Calculated properties

| crystal | space group | case | theory | remark | result |
|---|---|---|---|---|---|
| monoclinic hafnium oxide | - | Si–S defect pair (SiHf–SO) | DFT-HSE06 | a level of S_O–Si_Hf may be missing | association energy (energy released on pairing) for E_F = E_v + E_g/2 2.07 eV; association energy (energy released on pairing) for neutral pair from neutral constituents 2.07 eV |
| argutite (germanium dioxide) | - | Sb–Sb defect pair (SbGe–SbGe) | PBE0 | - | association energy (energy released on pairing) for (Sb_Ge-Sb_Ge)^{••} formed from Sb_Ge^{•} + Sb_Ge^{•} -0.41 eV |
| monoclinic zirconia | P21/c | Ta–Sc defect pair (TaZr–ScZr) | DFT-HSE06 | the host may rearrange around Sc_Zr(+1) | association energy (energy released on pairing) for Fermi level at the host's own trapped hole's level -0.02 eV |
| monoclinic gallium oxide | - | Fe–C defect pair (FeGa–CO) | DFT-r2SCAN | the host may rearrange around C_O–Fe_Ga(+6); C_O–Fe_Ga(+6) may not be converged; C_O(+5) may not be converged | association energy (energy released on pairing) for (C_O-Fe_Ga)^{••••••} formed from C_O^{•••••} + Fe_Ga^{•} 1.35 eV |
| diamond cubic Si | Fd-3m | Zn on Si's site next to interstitial O | DFT-HSE06 | - | association energy (energy released on pairing) for p-type limit, E_F = E_v 0.84 eV; association energy (energy released on pairing) for E_F = E_v + E_g/2 0.58 eV; association energy (energy released on pairing) for n-type limit, E_F = E_c -0.13 eV; association energy (energy released on pairing) for neutral pair from neutral constituents 0.84 eV |
| zinc blende cadmium telluride | - | vacancy–P defect pair (VCd–PTe) | DFT-HSE06 | P_Te–v_Cd(+3) can rearrange into a lower defect; P_Te–v_Cd can rearrange into a lower defect; the host may rearrange around P_Te(+1) | association energy (energy released on pairing) for (P_Te-Va_Cd)^{•••} formed from P_Te^{•} + Va_Cd^{×} + 2 h⁺ 2.12 eV |
| α-quartz SiO2 | P3221 | C on O's site next to Zr on Si's site | DFT-r2SCAN | - | association energy (energy released on pairing) for (C_O-Zr_Si)^{×} formed from C_O^{×} + Zr_Si^{×} -0.52 eV |
| magnesium oxide | Fm-3m | vacancy–B defect pair (VO–BMg) | DFT-HSE06 | B_Mg–v_O can rearrange into a lower defect; some electrons of B_Mg(-2) may be the host's own | association energy (energy released on pairing) for n-type limit, E_F = E_c 1.03 eV |
| wurtzite zinc oxide | - | Na–Ga defect pair (NaZn–GaZn) | PBE0 | a level of Na_Zn may be missing | association energy (energy released on pairing) for (Ga_Zn-Na_Zn)^{×} formed from Ga_Zn^{•} + Na_Zn′ 0.56 eV |
| IGZO | P2/m | Sn–Hf defect pair (SnGa–HfIn), modeled as an ordered alloy | DFT-r2SCAN | Hf_In–Sn_Ga(+2) can rearrange into a lower defect | association energy (energy released on pairing) for (Hf_In-Sn_Ga)^{••} formed from Hf_In^{•} + Sn_Ga^{•} -0.10 eV |
| zircon-type hafnium silicate | - | Ti–N defect pair (TiHf–NO) | DFT-HSE06 | N_O–Ti_Hf(+4) may not be converged; the host may rearrange around N_O–Ti_Hf(+4) | association energy (energy released on pairing) for (N_O-Ti_Hf)^{••••} formed from N_O^{••••} + Ti_Hf^{×} 1.09 eV |
| ordered Hf0.5Zr0.5O2 | Pc | H–W defect pair (H_i–W_Hf), modeled as an ordered alloy | DFT-r2SCAN | some electrons of W_Hf–H_i(-5) may be the host's own; W_Hf–H_i(-5) may not be converged; the host may rearrange around W_Hf–H_i(-5); some electrons of W_Hf(-4) may be the host's own | association energy (energy released on pairing) for (W_Hf-H_i)′′′′′ formed from W_Hf′′′′ + H_i′ 0.23 eV |
| 4H-silicon carbide | - | vacancy–C defect pair (VSi–CSi) | DFT-HSE06 | C_Si–v_Si can rearrange into a lower defect; v_Si(-4) may not be converged; v_Si can rearrange into a lower defect | association energy (energy released on pairing) for n-type limit, E_F = E_c 0.22 eV |
| hexagonal lanthanum oxide | P-3m1 | Zr–Sr defect pair (ZrLa–SrLa) | DFT-HSE06 | the host may rearrange around Sr_La–Zr_La(+1) | association energy (energy released on pairing) for (Sr_La-Zr_La)^{•} formed from Sr_La^{×} + Zr_La^{•} 0.49 eV |
| bromellite (beryllium oxide) | - | vacancy–B defect pair (VO–BBe) | DFT-HSE06 | B_Be–v_O(-5) can rearrange into a lower defect; B_Be–v_O(-5) is lower with its parts further apart; some electrons of B_Be–v_O(-5) may be the host's own; B_Be–v_O(-5) may not be converged; B_Be–v_O can rearrange into a lower defect; B_Be(-4) can rearrange into a lower defect; B_Be(-4) may not be converged; some electrons of v_O(-4) may be the host's own; v_O(-4) has rearranged away from the named sites; v_O(-4) may not be converged; the host may rearrange around v_O(-4) | association energy (energy released on pairing) for n-type limit, E_F = E_c -1.79 eV |
| corundum (alumina) | - | vacancy–Y defect pair (VAl–YAl) | PBE0 | Y_Al–v_Al(+1) can rearrange into a lower defect; the host may rearrange around Y_Al–v_Al(+1); Y_Al–v_Al can rearrange into a lower defect; the host may rearrange around v_Al(+1); v_Al can rearrange into a lower defect | association energy (energy released on pairing) for (Y_Al-Va_Al)^{•} formed from Y_Al^{×} + Va_Al^{•} 0.85 eV |
| wurtzite aluminum nitride | P63mc | Hf–C defect pair (HfAl–CN) | PBE0 | - | association energy (energy released on pairing) for (C_N-Hf_Al)^{•} formed from C_N^{×} + Hf_Al^{•} 0.32 eV; association energy (energy released on pairing) for (C_N-Hf_Al)^{×} formed from C_N′ + Hf_Al^{•} 0.96 eV; association energy (energy released on pairing) for (C_N-Hf_Al)′ formed from C_N′ + Hf_Al^{×} 0.31 eV |
| zinc blende boron nitride | - | vacancy–C defect pair (VN–CB) | PBE0 | C_B–v_N can rearrange into a lower defect; v_N can rearrange into a lower defect | association energy (energy released on pairing) for (C_B-Va_N)^{••} formed from C_B^{•} + Va_N^{•} -0.09 eV; association energy (energy released on pairing) for (C_B-Va_N)^{•} formed from C_B^{•} + Va_N^{×} 2.02 eV; association energy (energy released on pairing) for (C_B-Va_N)^{×} formed from C_B^{•} + Va_N′ 2.97 eV |
| zinc blende gallium arsenide | F-43m | H–Te defect pair (H_i–Te_As) | DFT-r2SCAN | - | association energy (energy released on pairing) for (Te_As-H_i)^{••} formed from Te_As^{•} + H_i^{•} -0.38 eV; association energy (energy released on pairing) for (Te_As-H_i)^{×} formed from Te_As^{•} + H_i′ 0.77 eV |
| wurtzite GaN | P63mc | Be on Ga's site next to interstitial H | DFT-HSE06 | - | association energy (energy released on pairing) for p-type limit, E_F = E_v 1.41 eV; association energy (energy released on pairing) for E_F = E_v + E_g/2 1.82 eV; association energy (energy released on pairing) for n-type limit, E_F = E_c 1.09 eV; association energy (energy released on pairing) for neutral pair from neutral constituents 4.61 eV |
| cubic indium oxide | - | Si–Mg defect pair (SiIn–MgIn) | PBE0 | the host may rearrange around Mg_In–Si_In(+2); the host may rearrange around Mg_In(+1) | association energy (energy released on pairing) for (Mg_In-Si_In)^{••} formed from Mg_In^{•} + Si_In^{•} 0.84 eV |
| cubic yttrium oxide | Ia-3 | vacancy–N defect pair (VO–NO) | DFT-r2SCAN | - | association energy (energy released on pairing) for (N_O-Va_O)^{••••} formed from N_O^{••} + Va_O^{••} -0.42 eV; association energy (energy released on pairing) for (N_O-Va_O)^{••} formed from N_O^{×} + Va_O^{••} 0.20 eV; association energy (energy released on pairing) for (N_O-Va_O)^{•} formed from N_O′ + Va_O^{••} 0.95 eV; association energy (energy released on pairing) for (N_O-Va_O)^{×} formed from N_O′ + Va_O^{•} 0.45 eV; association energy (energy released on pairing) for (N_O-Va_O)′ formed from N_O′ + Va_O^{×} 0.09 eV; association energy (energy released on pairing) for (N_O-Va_O)′′ formed from N_O′ + Va_O′ -0.13 eV |
| anatase titanium dioxide | - | Y–Nb defect pair (YTi–NbTi) | DFT-HSE06 | the host may rearrange around Nb_Ti–Y_Ti(+2); the host may rearrange around Y_Ti(+1) | association energy (energy released on pairing) for (Nb_Ti-Y_Ti)^{••} formed from Nb_Ti^{•} + Y_Ti^{•} -0.06 eV |